At the DFT-PBEsol level, MnPtPdCu (space group #216) (remark: not the ground state) shows a density of 12.80 g/cm³, a mean distance to the nearest neighbour of 2.606 Å, a lattice constant a of 6.017 Å and a mean distance from the Mn site to its 8 nearest neighbours of 2.606 Å.

At the hybrid DFT (HSE06) level, MgGa₂SnN₄ (space group #25) shows a density of 5.856 g/cm³, a mean distance to the nearest neighbour of 1.978 Å, a lattice constant a of 3.455 Å, a lattice constant b of 4.542 Å, a lattice constant c of 6.116 Å and a mean distance from the Ga site to its 5 nearest neighbours of 2.120 Å.

At the hybrid DFT (HSE06) level, Ag₂CdSiSe₂Te₂ (space group #7) shows a density of 5.571 g/cm³, a mean distance to the nearest neighbour of 2.493 Å, a lattice constant a of 7.515 Å, a lattice constant b of 8.582 Å, a lattice constant c of 8.590 Å and a β of the conventional cell of 124.1 °.

At the DFT (r2SCAN) level, Cd4Te3Se (space group P-43m) (+1.6% biaxial strain in the (001) plane) shows a density of 5.580 g/cm³, a mean distance to the nearest neighbour of 2.755 Å, a shortest distance from Se to its first shell of neighbours of 2.705 Å, a longest distance from Se to its first shell of neighbours of 2.705 Å and a strain normal to the (001) plane of -2.236 %.

According to hybrid DFT (HSE06), Ba₃GeTe₄ (space group #123) has a density of 5.161 g/cm³, a mean distance to the nearest neighbour of 3.280 Å, a lattice constant a of 4.845 Å, a lattice constant c of 13.64 Å and a mean distance from the Te site to its 6 nearest neighbours of 3.422 Å.

At the DFT (r2SCAN) level, Pb₂Zr₃O₈ (space group #12) shows a density of 6.512 g/cm³, a mean distance to the nearest neighbour of 2.133 Å, a lattice constant a of 12.30 Å, a lattice constant b of 6.492 Å, a lattice constant c of 5.557 Å and a β of the conventional cell of 110.3 °.

According to DFT (r2SCAN), Ti₄AlC₂N₃ (space group #160) has a density of 4.937 g/cm³, a mean distance to the nearest neighbour of 2.089 Å, a lattice constant a of 2.997 Å, a lattice constant c of 36.90 Å and a mean distance from the Al site to its 6 nearest neighbours of 2.062 Å.

At the DFT (r2SCAN) level, MnNiAl₂ (space group #123) shows a density of 5.482 g/cm³, a mean distance to the nearest neighbour of 2.520 Å, a lattice constant a of 2.788 Å, a lattice constant c of 6.529 Å and a mean distance from the Mn site to its 8 nearest neighbours of 2.645 Å.